Computed values

Calculations on thoreaulite (Ta₂SnO₆) with HSE06 yield a calculated largest energy gap near the Fermi level of 3.125 eV and a calculated ε(lowest unoccupied) − ε(highest occupied) of 3.125 eV.
Calculations on a Sn_Cr center in ScIn₂CrO₆ (R3) (1-in-4 replacement) with HSE06 (remark: doubtful: the moment doesn't fit the electron count, so bands are partly filled on this k-mesh) yield a calculated largest energy gap near the Fermi level of 2.908 eV, a calculated ε(lowest unoccupied) − ε(highest occupied) of 0.000 eV, a total magnetic moment per cell of 9 Bohr magnetons and a maximum spin magnetic moment on a single atom of 2.637 Bohr magnetons.